Compound & Space group & Method & Result & measured \\
\hline
intermetallic V5W2Cr & I4/mmm & r2SCAN meta-GGA & DOS(EF) (with SOC) 1.08 per eV per atom; cohesive energy with SOC 5.23 eV per atom & - \\
Mg2SiO4 & P-3m1 & r2SCAN meta-GGA & G 74.3 GPa; E 186 GPa; ν 0.25; theoretical density 3.20 g/cm³; incompressibility K 122 GPa; AU 0.80 & Mg2SiO4 (forsterite): bulk modulus = 129 GPa (298 K, adiabatic, polycrystalline average); Mg2SiO4 (forsterite, Pnma): shear modulus = 82 GPa (298 K, polycrystalline average), Young's modulus = 201.39 GPa; Mg2SiO4 (olivine, Pnma): Poisson's ratio = 0.24 (single crystal, 298 K, Hill average from single-crystal elastic constants, ultrasonic pulse), density = 3.22 g/cm³ \\
intermetallic WNi2Cu & P4/mmm & r2SCAN meta-GGA & Re(ε) at 633 nm -10; imaginary part of the dielectric function at 633 nm 23 & - \\
U(HPO3)2 & P-3m1 & r2SCAN+rVV10 & mn* parallel to the (001) plane 7.2 mₑ & - \\
CsSbCl4F2 & P42/m & r2SCAN+rVV10 & pressure coefficient of the band gap dE_g/dP -66.7 meV/GPa; calculated band-gap deformation potential dE_g/d ln V 0.65 eV; calculated slope of the minimum direct gap vs. ln(V/V0) 0.65 eV; incompressibility K 9.8 GPa & - \\
cesium calcium magnesium chloride Cs3Ca2MgCl9 & P-3m1 & r2SCAN+rVV10 & hole effective mass mh* in the (001) plane 2.3 mₑ; effective mass of holes in the c direction 2.4 mₑ & - \\
Rb2PuSi3O9 & P63/m & r2SCAN meta-GGA & VB effective density of states at 300 K 8.7e+20 cm⁻³; splitting between the top valence band and the next same-spin band 0.00 eV; energy spacing ΔE between the α- and β-spin valence-band tops 1.49 eV & - \\
Ge2MoF8 & P-1 & r2SCAN+U+rVV10 & abs(CQ) for Mo 5.56 MHz; highest pure quadrupole resonance frequency of molybdenum 1.60 MHz & - \\
sodium mercury manganese bromide Na2HgMnBr6 & R3 & r2SCAN+U+rVV10 & splitting between the top valence band and the next same-spin band 0.18 eV & - \\
Ca2MnPuO6 & R-3 & HSE06 hybrid DFT & maximum absolute site-projected moment within Pu spheres 3.53 μB; maximum absolute site-projected moment within Mn spheres 2.76 μB & - \\
cerium chromium zirconium oxide CeCrZrO6 & P42nm & r2SCAN+U & average Bader volume of Ce 15.5 Å3; average Bader volume of Cr 7.0 Å3; average Bader volume of Zr 10.3 Å3; average Bader volume of O 13.3 Å3 & - \\
intermetallic La4ScAg & P4/mmm & r2SCAN meta-GGA & reflectance (λ = 450 nm) 61 %; reflectance (λ = 550 nm) 64 %; reflectance (λ = 633 nm) 64 %; reflectance (λ = 650 nm) 64 % & - \\